Simulation summary

Compound; Case; Method; Remark; Result
InGaZnO4 (amorphous); "O atom (bonded to 2 In and 1 Ga; 3.77 Å from the defect) at interstitial H (charge +1; as a hydroxyl; nearest metals Ga at 2.4 Å, Zn at 2.5 Å, In at 2.7 Å, Ga at 2.8 Å and In at 3.1 Å)"; r2SCAN meta-GGA; "not checked against measurements; a learned potential made the glass; without the cell's charged background, about 0.2 eV higher per unit of positive charge; with the core hole its sign may differ"; "initial-state ΔBE(O 1s) vs. the O mean in the defect-free film -0.14 eV; initial-state O 1s core-level binding energy shift relative to the same atom in the defect-free structure 0.36 eV"
non-crystalline In–Ga–Zn oxide with [In]:[Ga]:[Zn] = 4:2:3; "O atom (bonded to 3 In; 3.95 Å from the defect) at an O vacancy holding two H (charge +2; as one H on metal and a hydroxyl; the missing O was bonded to 4 In; nearest metals In at 2.1 Å, In at 2.3 Å, In at 2.6 Å, In at 2.6 Å and In at 3.3 Å)"; r2SCAN meta-GGA; "not checked against measurements; a learned potential made the glass; without the cell's charged background, about 0.2 eV higher per unit of positive charge; with the core hole its sign may differ"; "initial-state ΔBE(O 1s) vs. the O mean in the defect-free film -0.03 eV; initial-state O 1s core-level binding energy shift relative to the same atom in the defect-free structure 0.13 eV"
amorphous Ga2O3; O atom (neighbours Ga at 1.84 Å (which has 4 O), Ga at 1.89 Å (4 O), Ga at 2.01 Å (6 O)), defect-free, quenched sample 3; r2SCAN meta-GGA; "not checked against measurements; a learned potential made the glass"; initial-state ΔBE(O 1s) vs. the O mean in the defect-free film -0.54 eV
non-crystalline In–Ga–Zn oxide with [In]:[Ga]:[Zn] = 3:1:2; "O atom (bonded to 3 In and 1 Zn; 2.90 Å from the defect) at interstitial H (charge -1; as a hydroxyl; nearest metals Zn at 2.3 Å, Ga at 2.4 Å, Zn at 2.7 Å, In at 2.8 Å and Ga at 2.8 Å)"; r2SCAN meta-GGA; "not checked against measurements; a learned potential made the glass; it may ionize in a larger cell; metals trap two of the electrons, and in HSE06 such forms are almost never as stable as charge +1; includes a lasting rearrangement of the glass; without the cell's charged background, about 0.2 eV higher per unit of positive charge; with the core hole its sign may differ"; "initial-state ΔBE(O 1s) vs. the O mean in the defect-free film 0.28 eV; initial-state O 1s core-level binding energy shift relative to the same atom in the defect-free structure 0.07 eV"